formula; space group; system; method; remark; result
Fe2Pd3Ni3; Pmmm; -3% biaxial strain in the (001) plane; PBEsol+SOC; -; "density of states within about 0.2 eV of the Fermi level 0.833 states/eV per atom; largest spin moment on one atom 3.032 μB; largest orbital moment on one atom, in size 0.061 μB"
tetragonal AgIn; P4mm; started as P4mm; SCAN; doubtful; density of states within about 0.2 eV of the Fermi level 0.377 states/eV per atom
monoclinic Ga₂SbB₂As₅; Cm; on the lattice of Ga2AlB2As5; DFT-PBEsol; -; density of states within about 0.2 eV of the Fermi level 0.157 states/eV per atom
tetragonal V₂Cu₃; I4/mmm; -; MS0; doubtful: the average over energy may be far from the value at the Fermi level itself, and can even change the other way; density of states within about 0.2 eV of the Fermi level 0.895 states/eV per atom
orthorhombic MgCuSn₂; Cmcm; -; DFT (LDA); -; density of states within about 0.2 eV of the Fermi level 0.372 states/eV per atom
monoclinic In₄SeS₄; C2/m; -; DFT-PBEsol; -; density of states within about 0.2 eV of the Fermi level 0.253 states/eV per atom
Pb2CdTe3; I4/mmm; -; hybrid DFT (HSE06); -; "density of states within about 0.2 eV of the Fermi level 0.101 states/eV per atom; shear modulus (Hill average) 23.23 GPa; Young's modulus (Hill average) 58.78 GPa; elastic constant C11 67.70 GPa; elastic constant C12 36.83 GPa; elastic constant C13 15.49 GPa"
orthorhombic Cu₂Au₂In₃Sn; Pmm2; -; DFT-PBEsol; -; density of states within about 0.2 eV of the Fermi level 0.293 states/eV per atom